Simulation summary

Q: What does DFT-PBEsol give for Hf2Zr2TiCrN6 [C2] (remark: not the ground state)?
A: The energy of mixing from HfZrTiN3 and HfZrCrN3 in the Imm2 structure is 23.39 meV/atom, the Poisson's ratio (Hill average) is 0.258, the longitudinal speed of sound in a polycrystal is 7.150 km/s, the transverse speed of sound in a polycrystal is 4.081 km/s and the elastic Debye temperature is 610.5 K.